Simulation summary

Ta$_6$FeC$_3$S$_6$ in C2/m; MS0 (remark: doubtful: a missing or small moment may come from starting with too little spin, or none); DOS within ~0.4 eV of E$_F$: 0.242 states/eV per atom
CsVAs$_2$Se$_7$ in C2, in the unit cell of CsVAs$_2$S$_7$; OFR2; DOS within ~0.4 eV of E$_F$: 0.292 states/eV per atom